Within HSE06, an Y substitutional on Zr adjacent to a C substitutional on O in hafnium zirconate [Pc] (polar orthorhombic phase, Hf and Zr in alternate (001) planes, charge 0, spin 1/2, on the O site with 2 Hf and 1 Zr at a mean 2.11 Å, about C1 symmetry, nucleus: Hf with 6 O at 2.09 to 2.38 Å and 1 C at 2.21 Å, 2.21 Å from the atom with the most spin) (remark: this charge is never the stable one; the isotropic part lacks core polarization) is found to have a ¹⁷⁷Hf HFC principal value Aii (lowest in magnitude) of 65.7 MHz, an intermediate-magnitude principal value of the ¹⁷⁷Hf hyperfine tensor of 66.8 MHz and a ¹⁷⁷Hf A-tensor eigenvalue of largest magnitude of 97.0 MHz.